Task: estimate the r²SCAN+rVV10 result for the etch step (*Si)SiF3 + Cl(g) → *Si• + SiClF3(g) (Cl• breaking the last Si-Si back bond; once the site has reacted with 2 F2) on Si(110):F with one F per top Si (1.25 nm² cell).
Answer: zero-point vibrational energy correction to the barrier from the adsorbed state -0.01 eV

Q: What does r²SCAN+rVV10 give for the ligand transfer F* + GaCl3 → Cl* + GaFCl2, which hands Cl to a top Zr atom (originally bonded to 6 F) on β-ZrF4(100) (1.54 nm² cell)?
A: The zero-point vibrational energy correction to the barrier from the adsorbed state is 0.00 eV, the zero-point energy correction to the transition-state energy, relative to the separated reactants is 0.03 eV, the ZPE correction to E<sub>ads</sub> before reaction is 0.03 eV and the difference in zero-point vibrational energy between the separated products and the separated reactants is 0.00 eV.

Task: estimate the r²SCAN+rVV10 result for the etch step *Al + *OH + HF(g) → *Al-F + H2O(g) (HF turning OH into H2O; once the site has reacted with 1 HF) on bare α-Al2O3(1-102) (1.22 nm² cell).
Answer: ZPE(TS) − ZPE(adsorbed reactant) -0.04 eV, ZPE correction to the transition-state energy relative to the separated reactants 0.02 eV, ΔE<sub>ZPE</sub> of adsorption into the pre-reaction state 0.06 eV and vibrational zero-point energy of the separated products relative to that of the separated reactants -0.05 eV

Q: What does r²SCAN+rVV10 give for the etch step COF2(g) → COF (on 1 As) + F (on 1 In) (COF2 breaking its C-F bond) on bare InAs(110) (1.57 nm² cell) (remark: the saddle covers only a later part of the step)?
A: The zero-point vibrational energy correction to the barrier from the adsorbed state is -0.03 eV and the zero-point energy correction to the transition-state energy, relative to the separated reactants is -0.01 eV.

Task: estimate the r²SCAN+rVV10 result for the reaction NMe2* → NMe* + CH3* (ligand's decomposition on a metal; following HNMe2 → NMe2* + H) on Cu(111) clean surface (0.88 nm² cell).
Answer: change in activation barrier due to zero-point energy -0.08 eV and zero-point vibrational contribution to the energy of reaction -0.12 eV

Q: What does r²SCAN+rVV10 give for the reaction O-H* + O-SiMe(OMe)2* → (O)2SiMe(OMe)* + MeOH (later ligand exchange; following O-H* + SiMe(OMe)3 → O-SiMe(OMe)2* + MeOH; the grafted Si is bonded to one O of the surface) on OH-functionalized amorphous SiO<sub>2</sub> (4.1 groups/nm²) (1.45 nm² cell) (remark: one patch of a glass that a learned potential made)?
A: The ΔE<sub>ZPE</sub> for the activation barrier is -0.13 eV and the ΔZPE of the reaction to the separated products is -0.05 eV.

Q: What does r²SCAN+rVV10 give for the reaction SiH2Cl* → SiH2* + Cl* (decomposition of an adsorbed fragment; the group's Cl moves to a surface Ge atom that is three or more bonds from its site, and its Si atom bonds to a surface Ge atom that is two bonds from its site) at the two atoms of one dimer (Ge-SiH2Cl and Ge-Cl) on otherwise clean Ge (001)-2×1 surface with +1.5% in-plane lattice strain (2.64 nm² cell)?
A: The change in activation barrier due to zero-point energy is -0.03 eV.

Q: What does r²SCAN+rVV10 give for the etch step *WOF2 + *F → WOF3(g) (the W is an adatom, and takes F from the terrace) on W(110) bearing 0.9 terrace F per nm² (1.13 nm² cell) (remark: the saddle may be that of another motion)?
A: The change in zero-point energy from initial state to transition state is -0.01 eV.

Q: What does r²SCAN+rVV10 give for the reaction N2H4(g) + CH3* → N2H3* + CH4(g) (exchange with a surface group; the molecule's H atom bonds to the surface group's C atom, and the rest of the molecule stays on the surface) at a surface Ga atom on otherwise clean (10-10)-oriented GaN surface (a neighbouring N bears H, 1.32 nm² cell)?
A: The zero-point correction to E<sub>a</sub> from the adsorbed state is -0.13 eV, the zero-point energy correction to the transition-state energy relative to the separated reactants is -0.06 eV, the ZPE(adsorbed state before reaction) − ZPE(separated reactants) is 0.07 eV and the zero-point vibrational contribution to the energy of reaction, from isolated reactants to isolated products is -0.01 eV.

Q: What does r²SCAN+rVV10 give for the reaction H2O(g) → OH* + H* (dissociative adsorption; OH goes to the In atom and H to the N atom) at two bonded surface atoms (bare In and bare N) on clean InN (11-20) facet (1.40 nm² cell)?
A: The zero-point correction to E<sub>a</sub> from the adsorbed state is -0.13 eV, the zero-point energy correction to the transition-state energy relative to the separated reactants is -0.03 eV, the ZPE(adsorbed state before reaction) − ZPE(separated reactants) is 0.10 eV and the zero-point vibrational energy (ZPVE) correction to the reaction energy of the product relative to the separated reactants is 0.08 eV.

Task: estimate the r²SCAN+rVV10 result for the reaction Me* → CH2* + H* (ligand's decomposition on a metal; following CH4 → Me* + H) on bare Pt(111) (1.07 nm² cell) (remark: its electronic state is in doubt).
Answer: change in activation barrier due to zero-point energy -0.12 eV and zero-point vibrational contribution to the energy of reaction -0.14 eV

Q: What does r²SCAN+rVV10 give for the etch step (*Ge)(*Si)(*SiH)GeF + HF(g) + H2O(g) → (*Ge)(*Si)GeF2 + *SiH2 + H2O(g) (HF breaking the Ge-Si dimer bond, with H2O as the proton's relay) on (100) surface of Si<sub>0.5</sub>Ge<sub>0.5</sub> in the 2×1 reconstruction with one H at each end of every dimer (at the Ge that starts bonded to F at 1.77, Si at 2.40, Si at 2.46 and Ge at 2.44 Å, whose 2.46 Å bond breaks, 1.22 nm² cell) (remark: one random arrangement of the alloy)?
A: The ZPE(TS) − ZPE(adsorbed reactant) is -0.09 eV, the ZPE correction to the transition-state energy relative to the separated reactants is 0.08 eV, the zero-point energy correction to the co-adsorption energy of the two reactant molecules is 0.17 eV and the vibrational zero-point energy of the separated products relative to that of the separated reactants is 0.02 eV.

Task: estimate the r²SCAN+rVV10 result for the etch step *OH + *OH → *O + H2O(g) (H2O forming from OH and a neighbouring OH; once the site has reacted with 2 HF) on bare β-Ga2O3(010) (1.37 nm² cell) (remark: the initial surface may have a lower form; the saddle covers only a later part of the step; the surface is metastable, as it has a lower form).
Answer: zero point correction to the reaction barrier -0.10 eV

Q: What does r²SCAN+rVV10 give for the etch step NF3(g) → F (on 1 C) + NF2 (near the surface, with no covalent bond to it) (NF3 breaking its N-F bond) on bare 2×1-reconstructed diamond(100) with symmetric dimers (1.01 nm² cell) (remark: r2SCAN+rVV10's magnetism here may be an artefact)?
A: The ZPE(TS) − ZPE(adsorbed reactant) is -0.03 eV, the ZPE correction to the transition-state energy relative to the separated reactants is -0.02 eV and the ΔE<sub>ZPE</sub> of adsorption into the pre-reaction state is 0.01 eV.

Task: estimate the r²SCAN+rVV10 result for the etch step *Ti + *I → TiI(g) (the Ti is an adatom, and takes I from the terrace) on Ti(0001) bearing 0.8 terrace I per nm² (1.19 nm² cell) (remark: r2SCAN+rVV10's magnetism here may be an artefact).
Answer: change in zero-point energy from initial state to transition state 0.00 eV

Task: estimate the r²SCAN+rVV10 result for the reaction N-H* + ZrCp(NMe2)3 → N-Zr(NMe2)3* + CpH (first ligand exchange) on NH<sub>2</sub>/NH-terminated β-Si<sub>3</sub>N<sub>4</sub>(0001) (6.0 and 6.0 nm⁻², respectively) (1.50 nm² cell).
Answer: ΔE<sub>ZPE</sub> for the forward barrier from the adsorbed state -0.18 eV, zero-point energy correction to the transition-state energy relative to the separated reactants -0.18 eV, change in zero-point energy upon adsorption, before any reaction 0.00 eV and vibrational zero-point energy of the separated products relative to the separated reactants -0.07 eV

Q: What does r²SCAN+rVV10 give for the etch step (*N)(*O)2Si(OH) + H2O(g) → (*O)2Si(OH)2 + *NH (H2O breaking the Si-N back bond, with a neighbouring group of the surface as the proton's relay) on amorphous Si<sub>2</sub>N<sub>2</sub>O with NH<sub>2</sub>, OH and NH surface densities of 1.7, 3.4 and 3.4 nm⁻², respectively (at the Si that starts bonded to O at 1.62, O at 1.63, O at 1.63 and N at 1.71 Å, whose 1.71 Å bond breaks, 1.18 nm² cell) (remark: one patch of a glass that a learned potential made; one site of one small amorphous model; the surface is metastable, as it has a lower form)?
A: The ZPE(TS) − ZPE(adsorbed reactant) is -0.05 eV, the ZPE correction to the transition-state energy relative to the separated reactants is 0.09 eV and the ΔE<sub>ZPE</sub> of adsorption into the pre-reaction state is 0.14 eV.

Q: What does r²SCAN+rVV10 give for the ligand transfer F* + HBr → Br* + HF, which hands Br to a top Ca atom (originally bonded to 7 F) on CaF<sub>2</sub>(111) surface (1.52 nm² cell) (remark: the saddle covers only a later part of the step)?
A: The ZPE correction to E<sub>a</sub>, referenced to the start of the path is 0.03 eV and the zero-point energy correction to the transition-state energy, relative to the separated reactants is 0.09 eV.

Task: estimate the r²SCAN+rVV10 result for the ligand transfer F* + SiCl4 → Cl* + SiFCl3, which hands Cl to a top Zr atom (originally bonded to 5 F and 3 O; already with 2 Cl in place of as many F) on F-covered monoclinic ZrO<sub>2</sub>(-111), 18.0 F atoms/nm² (1.33 nm² cell) (remark: the saddle may be that of another motion; the starting surface has a lower form; the surface is metastable, as it has a lower form).
Answer: zero-point vibrational energy correction to the barrier from the adsorbed state 0.02 eV and zero-point energy correction to the transition-state energy, relative to the separated reactants 0.03 eV

Task: estimate the r²SCAN+rVV10 result for the reaction O-TaCl4* + H2O → O-TaCl3(OH)* + HCl (co-reactant's ligand exchange; following O-H* + TaCl5 → O-TaCl4* + HCl; the grafted Ta is bonded to two O of the surface) on (001) surface of monoclinic HfO<sub>2</sub>, hydroxylated with 7.6 bridging OH per nm² (1.06 nm² cell).
Answer: ΔE<sub>ZPE</sub> for the forward barrier from the adsorbed state -0.05 eV, zero-point energy correction to the transition-state energy relative to the separated reactants 0.05 eV and change in zero-point energy upon adsorption, before any reaction 0.11 eV

Q: What does r²SCAN+rVV10 give for the reaction Ga(CH3)2* → GaCH3* + CH3* (decomposition of an adsorbed fragment; the group's CH3 moves to a surface Al atom that is three or more bonds from its site, and its Ga atom bonds to a surface As atom that is two bonds from its site) at two bonded surface atoms (Al-CH3 and As-Ga(CH3)2) on otherwise clean AlAs(110) (1.36 nm² cell)?
A: The change in activation barrier due to zero-point energy is -0.02 eV and the zero-point vibrational contribution to the energy of reaction is -0.01 eV.

Q: What does r²SCAN+rVV10 give for the reaction CCTBA → CO* + C11H10Co2O5* (dissociative adsorption) on Mo(110) clean surface (1.12 nm² cell) (remark: the saddle may be that of another motion)?
A: The zero-point correction to E<sub>a</sub> from the adsorbed state is 0.00 eV and the zero-point energy correction to the transition-state energy relative to the separated reactants is -0.12 eV.

Q: What does r²SCAN+rVV10 give for the etch step *ZnCl + HCl(g) → *ZnCl-Cl + H (on 1 S) (HCl splitting its H-Cl bond; once the site has reacted with 1 HCl) on zinc-blende-structure ZnS(110), clean (1.22 nm² cell) (remark: the saddle covers only a later part of the step)?
A: The zero-point vibrational energy correction to the barrier from the adsorbed state is -0.05 eV and the zero-point energy correction to the transition-state energy, relative to the separated reactants is -0.03 eV.

Q: What does r²SCAN+rVV10 give for the reaction SiH3CH3(g) → SiH2CH3* + H* (dissociative adsorption) at the two atoms of one dimer (bare Si and bare Si) on otherwise H-saturated 3C-SiC(001)-2×1 slab (1.52 nm² cell)?
A: The zero-point correction to E<sub>a</sub> from the adsorbed state is -0.04 eV, the zero-point energy correction to the transition-state energy relative to the separated reactants is 0.02 eV, the ZPE(adsorbed state before reaction) − ZPE(separated reactants) is 0.06 eV and the zero-point vibrational energy (ZPVE) correction to the reaction energy of the product relative to the separated reactants is 0.10 eV.